Simulation summary

## Ca3As2 in R-3c
r2SCAN+rVV10 results
elastic modulus c11: 71.2 GPa
elastic modulus c12: 35.0 GPa
elastic modulus c13: 29.2 GPa
elastic modulus c33: 49.1 GPa
elastic modulus c44: 20.1 GPa
elastic modulus c14: -1.1 GPa

## triclinic Sn2Ga3In2 in P-1
r2SCAN results
number of electrons in occupied 4p states per Ga atom: 2.1
gallium 4p band centre (filled states only, Fermi level at zero): -3.81 eV
number of electrons in occupied 5s states per Sn atom: 1.4
tin 5s band centre (filled states only, Fermi level at zero): -6.76 eV
number of electrons in occupied 5p states per Sn atom: 2.3
tin 5p band centre (filled states only, Fermi level at zero): -2.95 eV

## orthorhombic SnCuPt2 in Pmmn
r2SCAN results
average volume per atom: 15.6 Å3/atom

## triclinic Zn2MgBi3O8 in P-1
r2SCAN results
elastic modulus c45: -0.2 GPa
elastic modulus c46: -9.9 GPa
elastic modulus c56: 3.4 GPa

## Ca2Ni3PdSn4 in P-4m2
r2SCAN results
average volume per atom: 20.3 Å3/atom

## SrSn(PO4)2 in C2/m
r2SCAN + spin-orbit coupling results
valence-band spin-splitting energy: 0.00 meV
valence-band spin-splitting constant: 0.00 eV Å
conduction-band spin splitting Δ_c: 0.00 meV
k-linear conduction-band spin-splitting coefficient: 0.00 eV Å

## cubic HgMgNaSb in F-43m
r2SCAN shifted to the HSE06 gap results
refractive index extrapolated to infinite wavelength: 6.13
electronic contribution to the dielectric constant: 37.6
refractive index at 589 nm: 2.73
photon energy hν at the 1 per micron onset of direct absorption: 0.77 eV
computed blueshift of the absorption onset from the bandgap: 0.24 eV
photon energy hν at the 10 per micron onset of direct absorption: 0.78 eV

## rhombohedral Co3La2Ge in R-3m
r2SCAN results
La 5d projected DOS at the Fermi level (states/eV per La atom): 0.39
La 4f projected DOS at the Fermi level (states/eV per La atom): 0.073
Co 3d projected DOS at the Fermi level (states/eV per Co atom): 0.66
Ge 4s projected DOS at the Fermi level (states/eV per Ge atom): 0.020
Ge 4p projected DOS at the Fermi level (states/eV per Ge atom): 0.32

## orthorhombic PtFe2 in Pnma
r2SCAN results
computed E_g^SOC: 0.00 eV

## CaYAuTe3 in Pnma
r2SCAN+rVV10 results
effective mass of electrons along the crystallographic b axis: 0.29 m_e
m_e*[100]: 0.77 m_e
electron effective mass m_e* along the c direction: 1.1 m_e

## hexagonal NiGdP in P6_3/mmc
r2SCAN results
400–700 nm absorption cross section per volume of a sphere in water in the small-particle limit: 19 μm²/μm³
700–1350 nm absorption cross section per volume of a sphere in water in the small-particle limit: 6.8 μm²/μm³

## K3GaSe3 in C2/m
r2SCAN+rVV10 results
m_e*: 0.31 m_e

## tetragonal ZnCdMg30O32 in P4/mmm
r2SCAN results
m_e*: 0.38 m_e

## Y2Te3 in R-3
r2SCAN+rVV10 results
dE_g/dP: -102 meV/GPa
computed derivative of the band gap with respect to ln V: 3.57 eV
computed volume deformation potential of the minimum direct band gap: 3.63 eV
B: 35.1 GPa

## triclinic NbDySrBaO6 in P-1
r2SCAN shifted to the HSE06 gap results
n(589 nm) at 37° from the b axis: 2.08
589 nm refractive index for polarization 11° off the c-axis: 2.08
refractive index for 589 nm light polarised at an angle of 35° to the a-axis: 2.09

## monoclinic Pd4LaBa5 in C2/m
r2SCAN results
width of the hyperbolic frequency range: 0.00 eV
interband ε_2 averaged over 800–2500 nm: 22